Computed values

With HSE06 on r2SCAN geometries, we obtain for an O atom (bonded to 2 In and 1 Zn at 1.87 to 2.16 Å) in low-density non-crystalline InGaZnO$_{4}$ (mass density 5.24 g/cm³) (quenched, defect-free, sample ID 7) (remark: such values missed their lab check; a learned potential made the glass) a ¹⁷O quadrupolar coupling constant C_Q of 4.80 MHz.